Calculated properties

Within rev-vdW-DF2, Au on the Ag site (AuAg) in tetragonal Ca4MgAg [P4/mmm, tetragonal] (1 in 4) is found to have a density of states within about 0.4 eV of the Fermi level of 0.861 states/eV per atom.
Nb on the Zr site (NbZr) in trigonal Hf2ZrC3 [P-3m1, trigonal] (25% Nb) was studied in DFT-LDA, where its density of states within about 0.4 eV of the Fermi level equals 0.189 states/eV per atom.
Within HSE06 hybrid DFT, Fe substituting for Ru in TaMoRu3Pt3 [P-6m2] (1 in 9) is found to have a density of states within about 0.4 eV of the Fermi level of 0.450 states/eV per atom, a spin polarisation near the Fermi level of -3.13 %, a net spin moment of the cell of 2.986 μB and a largest spin moment on one atom of 3.322 μB.
triclinic Y21Se12Cl2 [P1, triclinic] (close pair) was studied in r2SCAN meta-GGA, where its density of states within about 0.4 eV of the Fermi level equals 0.667 states/eV per atom and its interaction energy of the pair (negative for attraction) equals 0.066 eV.
Within HSE06 hybrid DFT, a neutral O vacancy (next to 2 Ti) in CaTi2IrO8 [Cmmm] (24-atom cell) is found to have a density of states within about 0.4 eV of the Fermi level of 0.262 states/eV per atom.
A neutral O interstitial defect (O_{i}) in rhombohedral BaCu [R-3m, rhombohedral] (28-atom cell) was studied in r2SCAN meta-GGA (remark: doubtful: the average over energy may be far from the value at the Fermi level itself, and can even change the other way), where its density of states within about 0.4 eV of the Fermi level equals 0.696 states/eV per atom.
Within DFT (PBEsol), neutral Pd on the Al site (PdAl) in tetragonal ordered PdIn0.75Al0.25 [P4/mmm, tetragonal] (32-atom cell) is found to have a density of states within about 0.4 eV of the Fermi level of 0.366 states/eV per atom.
Within HISS, neutral Sn on the Pd site (SnPd) in trigonal PdCuSn2 [P-3m1, trigonal] (36-atom cell) is found to have a density of states within about 0.4 eV of the Fermi level of 0.273 states/eV per atom.
Within DFT (PBEsol), Bi substituting for Ti (site 5 of 6) in Magnéli phase Ti6O11 [P-1] (1 in 12) is found to have a density of states within about 0.4 eV of the Fermi level of 0.540 states/eV per atom, a spin polarisation near the Fermi level of 7.37 %, a net spin moment of the cell of 0.660 μB and a largest spin moment on one atom of 0.093 μB.
In3Se4 [R-3m] was studied in r²SCAN+rVV10, where its density of states within about 0.4 eV of the Fermi level equals 0.193 states/eV per atom.
As substituting for Si in V2WSi2 [P4/mbm] (1 in 12) was studied in r2SCAN meta-GGA, where its density of states within about 0.4 eV of the Fermi level equals 0.721 states/eV per atom.
Within rMS-RPBEl, cubic FeSi [Pm-3m, cubic] is found to have a density of states within about 0.4 eV of the Fermi level of 0.435 states/eV per atom.